Q: What does HSE06 on r2SCAN geometries give for an O atom (bonded to 1 In and 2 Ga; 3.75 Å from the defect) at an O vacancy with one H 3.0 Å away (charge -1; as H on metal; the missing O was bonded to 3 Ga; the metals nearest to the vacant site are Ga at 1.4 Å, Ga at 1.7 Å, Ga at 2.2 Å, Ga at 3.5 Å and Ga at 3.5 Å) in a-InGaO (In:Ga = 1:5) (remark: such values missed their lab check; a learned potential made the glass; metals trap two of the electrons, and in HSE06 such forms are almost never as stable as charge +1; includes a lasting rearrangement of the glass)?
A: The ¹⁷O quadrupolar coupling constant C_Q is 5.55 MHz.

Task: estimate the rev-vdW-DF2 result for O3(ads) on CH3-precovered Ru(0001) with a CH3 areal density of 5.9 × 10^14 cm⁻² (1.02 nm² surface supercell) (remark: includes a transfer of charge that depends on the cell, and is probably overstated; an adsorbed state may be short-lived; only a state on top of the layer, and a chemisorbed one may have been missed; it may split as it lands).
Answer: net QTAIM charge on the adsorbate -0.55 e, change in work function due to adsorption 1.26 eV and harmonic ν_max of the adsorbate 1030 cm^-1

Task: estimate the PW6B95-D3(BJ)//ωB97X-D3(BJ) result for an intermediate of the gas-phase ligand exchange Ta(N(CH3)2)5 + SiH2Cl2 → TaH(N(CH3)2)4 + SiHCl2N(CH3)2 (S = 0, new bonds formed and old bonds not yet broken) (remark: not checked against measurements).
Answer: H − H(separated reactants) at 298 K -33.0 kJ/mol

Q: What does DD-PBE0 on HSE06 geometries give for platinum incorporated on the tin sublattice (Pt_{Sn}) in tetragonal rutile tin dioxide (charge +1, spin 1/2, about D2h symmetry, nucleus: Sn with 6 O at 2.06 to 2.07 Å, 4.77 Å from the atom with the most spin, mean of 4 alike)?
A: The Voronoi spin population of the atom is 0.000 electrons.

Task: estimate the r2SCAN+rVV10 result for AbC BaC-stacked PtSSe on ZrS2, with PtSSe ordered S-Pt-Se from the bottom (stacking sequence read from the bottom up, capital letters denote anions, lattice-matched by strain) (remark: not checked against measurements).
Answer: energy difference relative to the AbC AcB stacking configuration 9.71 meV per unit cell, vdW gap d_vdW (atomic plane to atomic plane) 2.998 Å, change in electrostatic potential from the bottom vacuum to the top vacuum 567.8 mV, interlayer C-mode frequency (rigid-layer approximation) 16.0 cm^-1, wavenumber of the rigid-layer breathing mode 32.1 cm^-1 and electron transfer from the bottom layer to the top layer 4.66 ×10¹² cm⁻²

Task: estimate the PBEsol on HSE06 geometries result for Fe on Ga's site next to N on O's site in β-Ga2O3 (C2/m) (charge +1, spin 5/2, on the Ga site with 6 O at a mean 2.00 Å and the O site with 3 Ga at a mean 1.87 Å, about Cs symmetry, nucleus: Fe with 5 O at 1.94 to 2.13 Å and 1 N at 2.09 Å, part of the defect and with the most spin) (remark: transition-metal guests' couplings missed their lab check; the orbital term is left out, and may be large).
Answer: isotropic hyperfine constant a of iron-57 -15.8 MHz and anisotropic ⁵⁷Fe hyperfine coupling constant b (A∥ = a + 2b) -0.43 MHz

Task: estimate the harmonic transition-state theory on r2SCAN+rVV10//rev-vdW-DF2 result for the reaction H2* + Cl* → HCl* + H* on Si-terminated Mo3Si(110) precovered with 8.9 Cl per nm² (1.35 nm² surface supercell) (remark: the same calculation in rev-vdW-DF2 missed its lab check on clean surfaces' barriers; the layer rearranges into a higher form than its reference, and a lower one may exist; the barrier may be too low, as DFT didn't follow the whole path).
Answer: log10 of the forward rate coefficient in s⁻¹ per surface site at 200 °C, for unit coverages of the reactants 0.0, log10 of the forward rate coefficient in s⁻¹ per surface site at 300 °C, for unit coverages of the reactants 1.6, log10 of the forward rate coefficient in s⁻¹ per surface site at 400 °C, for unit coverages of the reactants 2.8 and log10 of the backward rate constant in site⁻¹ s⁻¹ at 300 °C and unit coverages -3.4

Task: estimate the RPBE//r2SCAN+rVV10 result for the reaction H(surface) + HF(g) → F(surface) + H2(g) on diamond(100)-(2×1), with one H on each dimer atom, after replacing 7.9 H per nm² by F (1.01 nm² cell) (remark: r2SCAN+rVV10 missed its lab check on metals).
Answer: ΔE_r averaged over coverage from 0 to this value 0.92 eV and coverage-averaged reaction energy, 4.0 nm⁻² → this coverage 0.99 eV

Task: estimate the PBEsol ΔSCF on r2SCAN geometries result for Al on Si's site next to Cl on C's site in 4H-SiC (P63mc) (4H polytype, charge 0, on the Si site with 4 C at 1.89 to 1.90 Å and the C site with 4 Si at 1.88 to 1.90 Å, atom: Al with 3 C at 1.91 Å and 1 Cl at 2.28 Å, part of the defect) (remark: such values missed their lab check, which had only other elements).
Answer: Al 2p core-level shift with respect to Al_Si in the -1 charge state 1.28 eV

Task: estimate the r2SCAN on HSE06 geometries result for chromium incorporated on the aluminum sublattice (Cr_{Al}) in sapphire (aluminum oxide) (charge -1, spin 2, about C1 symmetry, nucleus: Al with 6 O at 1.85 to 1.99 Å, 3.47 Å from the atom with the most spin).
Answer: e²qQ/h of ²⁷Al -5.67 MHz and Voronoi spin population of the atom 0.003 electrons

Q: What does optB88-vdW//rev-vdW-DF2 give for Al(EtCp)Cl2 adsorbed on Al-terminated NiAl(100) (remark: the same calculation in rev-vdW-DF2 missed its lab check; an adsorbate's ring lies on the surface, and has nearly left its metal)?
A: The adsorption energy (negative values indicate binding) is -3.40 eV and the formation energy taking Al(s), CH4(g), HCl(g) and H2(g) as the reference states is 1.09 eV.

Task: estimate the r2SCAN+rVV10//rev-vdW-DF2 result for the reaction Ir(acac)(CO)2* + O* → Ir(acac)(CO)* + CO2* on Ir(111) precovered with 7.4 O per nm² (1.61 nm² cell, acac: acetylacetonate) (remark: the same calculation in rev-vdW-DF2 missed its lab check on clean surfaces' barriers; the clean surface's value is doubtful; the barrier may be too low, as DFT didn't follow the whole path; the clean surface's cell may differ in width).
Answer: transition-state energy relative to that on the clean surface, both referenced to the gas phase 2.10 eV

Q: What does r2SCAN with HSE06 band edges give for gold incorporated on the magnesium sublattice (Au_{Mg}) in magnesium aluminate spinel (Fd-3m, #227) (under the most favourable growth conditions for the dopant, Δμ_Au = 0 eV and Δμ_Mg = -5.14 eV relative to the elemental phases) (remark: not checked against measurements)?
A: The formation energy at the VBM for charge state +2 is 0.35 eV, the formation energy at the VBM for charge state +1 is 1.49 eV, the formation energy at the VBM for charge state 0 is 3.56 eV, the formation energy at the VBM for charge state -1 is 7.01 eV, the formation energy at the VBM for charge state -2 is 14.80 eV and the E_form (E_F at midgap) is 3.42 eV.

Task: estimate the rev-vdW-DF2//r2SCAN+rVV10 result for the reaction Hf(tfac)3* + F* → Hf vacancy + HfF(tfac)3(g) (tfac = trifluoroacetylacetonate) at a top Hf atom (originally bonded to 6 F; already out on the surface, 6.3 Å from its lattice site) on F-terminated m-HfO2(-111) (18.3 F nm⁻²) (restructured surface, 1.31 nm² supercell) (remark: not checked against measurements; a state may be metastable; crowded by its periodic images; the surface has many rebuilt forms, and lower ones may exist; the surface is metastable, as it has a lower form).
Answer: E_des of the etch product 2.45 eV

Task: estimate the LAK on r2SCAN geometries result for a Ga atom (bonded to 4 O; 3.82 Å from the defect) at an O vacancy holding two H (charge 0; as two H on metals; the missing O was bonded to 2 Ga and 1 Zn; nearest metals Ga at 1.7 Å, Ga at 1.9 Å, Zn at 2.0 Å, Ga at 3.0 Å and Ga at 3.2 Å) in a-GaZnO (Ga:Zn = 5:1) (remark: such values missed their lab check; a learned potential made the glass).
Answer: ⁷¹Ga QCC (C_Q) -12.6 MHz

Task: estimate the DFT-r2SCAN result for ruthenium at a substitutional site (Ru_{Ti}) in Ti (titanium) (P6_3/mmc, #194) (remark: not checked against measurements).
Answer: Ru defect formation energy (reference: elemental bulk Ru) -0.47 eV

Q: What does DFT-r2SCAN give for a Zn atom (bonded to 3 O and 1 H; to 3 O without the defect; 1.69 Å from the defect) at an O vacancy with one H 2.2 Å away (charge -1; as H on metal; the missing O was bonded to 2 Ga and 1 Zn; the metals nearest to the vacant site are Ga at 1.2 Å, Zn at 1.9 Å, Ga at 2.4 Å, Ga at 2.7 Å and Zn at 3.1 Å) in a-GaZnO (Ga:Zn = 2:1) (remark: such values missed their lab check; a learned potential made the glass; metals trap two of the electrons)?
A: The ⁶⁷Zn C_Q is -22.4 MHz and the asymmetry parameter η of the electric field gradient tensor is 0.63.

Task: estimate the PBEsol on r2SCAN+rVV10 geometries result for a slab model of the orthorhombic Pca21 ZrO2 (111) surface (free-standing, 6 cation layers) (polar axis c, with 1 × (OH⁻ added on the positive face and H⁺ added on the negative face), doped with 1 Ge for Zr per 46 Å² cell, dopants in the middle layers) (remark: not checked against measurements; sensitive to the arrangement of H; its sign can depend on which middle layer the dopants took).
Answer: change in E_vac(positive polar face) − E_vac(negative polar face) due to doping 0.29 eV

Task: estimate the r2SCAN+rVV10 result for one He atom on free-standing monolayer 1H-MoS2 with a vacancy of one Mo and all its six S neighbours (transition-state structure for through-plane transport).
Answer: distance from the midplane of the sheet 0.01 Å, lateral offset from the center of the defect 0.00 Å, Bader charge on He -0.06 e, distance d(He–Mo) from the guest He to the sheet's closest Mo 3.14 Å, aperture expansion (mean in-plane nearest-neighbor displacement away from the guest) 0.04 Å and max. atomic displacement (sheet) 0.08 Å

Task: estimate the PBEsol on HSE06+D3(BJ) geometries result for an O dangling bond (backed by one Si) (charge -1; 1.5 Å into the amorphous SiO2 from the interface; nearest its centre are O at 0.0 Å, H at 1.4 Å and Si at 1.6 Å) in a stack of single-layer MoS2 with an amorphous SiO2 overlayer (remark: atoms' shifts narrowly missed their lab check; one small model of the interface).
Answer: defect-induced initial-state S 2p core-level shift for one atom 4.2 Å from the defect center -0.38 eV, defect-induced initial-state Si 2p core-level shift for one atom 4.2 Å from the defect center -0.74 eV and defect-induced initial-state O 1s core-level shift for one atom 4.4 Å from the defect center -0.64 eV

Q: What does ωB97M-V/C-PCM//B3LYP-D4 give for the aqueous cleavage of the Ge-H bond of GeH3-H by NH2O⁻ (3 further explicit waters, etchant at 1 mol/L, direct path with no adduct) (remark: this method missed its lab check; the change with temperature is unreliable; a lower path may exist; ωB97M-V's barriers for Ge and SiGe are far above those from measured etch rates)?
A: The log10 of the Eyring rate constant per bond (s⁻¹) at 80 °C and 1 M etchant is -6.1.

Q: What does r2SCAN-D4/SMD//B3LYP-D4 give for aqueous-phase scission of the tungsten–oxygen bond in WO2(OH)-OWO2OH (a molecular model for WO3) by the OH⁻ ion (reactants plus 6 explicit H2O, etchant conc. 1 M, hydrolysis route) (remark: this method missed its lab check; includes the metal's uptake of water; the metal may hold too few waters; forms with a further bridge, which can be much lower, were left out)?
A: The G(reactant complex) − G(separated reactants) at 25 °C is -130.7 kJ/mol.

Q: What does PBEsol on HSE06 geometries give for Cd on In's site in bixbyite In2O3 (Ia-3) (charge 0, spin 1/2, on the In site with 6 O at a mean 2.19 Å, about C2 symmetry, nucleus: In with 6 O at 2.13 to 2.23 Å, 2.22 Å from the atom with the most spin, mean of 2 alike) (remark: the isotropic part lacks core polarization)?
A: The indium-115 isotropic HFC constant is -39.3 MHz and the anisotropic ¹¹⁵In hyperfine interaction constant b (A∥ = a + 2b) is 0.80 MHz.

Q: What does rev-vdW-DF2 give for the reaction NiCl2* → NiCl* + Cl* on Si-terminated NiSi2(111) precovered with 8.7 Cl per nm² (1.15 nm² cell) (remark: this method missed its lab check on clean surfaces' barriers; the saddle has no imaginary mode on a rigid slab; the surface itself rearranges; any barrier to entering the layer is left out)?
A: The transition-state level on the energy profile, with the gas-phase reactant as zero is -0.38 eV.